Crystal  Space group  System  Functional  Remark  Result  measured
K$_{2}$Se$_{5}$  C2/m, no. 12  P = 4 GPa  LDA  -  hole mass (harmonic mean over directions) 0.339 m_e  -
KO  Cmce, no. 64  ε_[100] = +1.5%, uniaxial  mBJ  -  hole mass (harmonic mean over directions) 7.569 m_e  -
BaSr$_{2}$Ti$_{3}$O$_{9}$  P-3m1, no. 164  biaxially strained by +1.6% in the (0001) plane  PBEsol  -  hole mass (harmonic mean over directions) 1.195 m_e; energy relative to the unstrained cell 6.757 meV/atom; mean in-plane stress, positive in tension 5.777 GPa  -
InF$_{3}$  R-3c, no. 167  biaxially strained by -2% in the (0001) plane  LDA  doubtful  hole mass (harmonic mean over directions) 5.741 m_e  -
W$_{2}$MoSe$_{4}$Te$_{2}$  P3m1, no. 156  biaxially strained by -0.75% in the (0001) plane  LDA  -  hole mass (harmonic mean over directions) 0.665 m_e  -
Sc2In2GaN5  R3m  at 10 GPa  SCAN  doubtful  hole mass (harmonic mean over directions) 0.455 m_e  -
CCl3F  Pnma  -  rVV10  doubtful  hole mass (harmonic mean over directions) 3.681 m_e  -
CO$_{2}$  Pbcn, no. 60  P = 3 GPa  HSE06+D3  doubtful  hole mass (harmonic mean over directions) 2.424 m_e  -
MgZn$_{2}$Cl$_{6}$  C2/m, no. 12  -  LDA  doubtful  hole mass (harmonic mean over directions) 1.473 m_e  -
CsSrBi  P4/nmm, no. 129  P = 3 GPa  r²SCAN  -  hole mass (harmonic mean over directions) 0.783 m_e; shear modulus (Hill average) 5.03 GPa; Young's modulus (Hill average) 14.18 GPa; elastic constant C11 39.72 GPa; elastic constant C12 17.25 GPa  -
ScCuHf$_{2}$N$_{4}$  Cmcm, no. 63  -  r²SCAN  -  hole mass (harmonic mean over directions) 0.984 m_e  -
LuAgS$_{2}$  I4$_{1}$md, no. 109  P = 3 GPa  mBEEF  -  hole mass (harmonic mean over directions) 0.538 m_e  -
SiC  I-4, no. 82  -  r²SCAN  doubtful  hole mass (harmonic mean over directions) 0.468 m_e  SiC (6H, P63mc): hole mass 1 m_e (single overall value)
BaAuN  C2/c  -  r²SCAN  doubtful: the gap is so narrow that the bands may be inverted  hole mass (harmonic mean over directions) 0.562 m_e  -
Sb$_{2}$SSe$_{2}$  C2/m, no. 12  P = 0.5 GPa  mTASK  doubtful  hole mass (harmonic mean over directions) 0.470 m_e  -
C$_{30}$H$_{18}$  C2/c, no. 15  P = 8 GPa  AK13  -  hole mass (harmonic mean over directions) 1.197 m_e  -
CsHI$_{2}$  I4/mcm, no. 140  ε_[100] = -0.5%, uniaxial  r2SCAN+SOC  -  hole mass (harmonic mean over directions) 0.809 m_e; energy relative to the unstrained cell 0.034 meV/atom; uniaxial stress, positive in tension -0.052 GPa  -
AgBC$_{4}$N$_{4}$  P-43m, no. 215  P = 6 GPa  GLLB-SC  doubtful  hole mass (harmonic mean over directions) 3.234 m_e  -
BaSnO3  R-3  at 10 GPa  vdW-DF2  -  hole mass (harmonic mean over directions) 2.125 m_e  -
C$_{4}$H$_{10}$Br$_{2}$CuN$_{10}$  P-1, no. 2  -  HSE06+D3(BJ)  doubtful  hole mass (harmonic mean over directions) 4.864 m_e  -
MgLa$_{2}$SnO$_{6}$  R-3, no. 148  -  PBEsol  doubtful  hole mass (harmonic mean over directions) 1.688 m_e  -
C$_{16}$H$_{6}$Cl$_{2}$N$_{4}$  P2$_{1}$/c, no. 14  P = 3 GPa  r2SCAN+D3(BJ)  -  hole mass (harmonic mean over directions) 2.011 m_e  -
InGaB$_{2}$N$_{4}$  P3m1, no. 156  -  vdW-DF  -  hole mass (harmonic mean over directions) 0.539 m_e  -
CAuClSe  Cmcm, no. 63  -  rVV10  -  hole mass (harmonic mean over directions) 1.048 m_e  -
scheelite-type SrMoO4  I41/a  at 12 GPa  r²SCAN  doubtful  hole mass (harmonic mean over directions) 2.262 m_e  -
InAlPAs  Pmm2, no. 25  -  AM05  -  hole mass (harmonic mean over directions) 0.188 m_e  -
LiLuO$_{2}$  I4$_{1}$/amd, no. 141  biaxially strained by +0.75% in the (110) plane  AM05  -  hole mass (harmonic mean over directions) 0.984 m_e; energy relative to the unstrained cell 0.897 meV/atom; mean in-plane stress, positive in tension 1.594 GPa  -
Na2ZnSiSe4  I-4  at 4 GPa  PBEsol  -  hole mass (harmonic mean over directions) 0.432 m_e  -
Ga$_{2}$CS  I-42d, no. 122  at the lattice parameters of Al$_{2}$CS  LDA  -  hole mass (harmonic mean over directions) 0.337 m_e  -
ZnO  R3m, no. 160  biaxially strained by -1% in the (10-10) plane  PBEsol  -  hole mass (harmonic mean over directions) 0.397 m_e; energy relative to the unstrained cell 1.483 meV/atom; mean in-plane stress, positive in tension -1.849 GPa  unstrained ZnO (P63mc): hole mass 0.59 m_e (overall value)
MgCd$_{4}$Zn$_{2}$Te$_{7}$  Imm2, no. 44  ε_[100] = +1%, uniaxial  r²SCAN  -  hole mass (harmonic mean over directions) 0.274 m_e; energy relative to the unstrained cell 0.429 meV/atom; uniaxial stress, positive in tension 0.445 GPa  -
fcc Ar  Fm-3m, no. 225  -  r2SCAN+rVV10  doubtful  hole mass (harmonic mean over directions) 2.311 m_e  -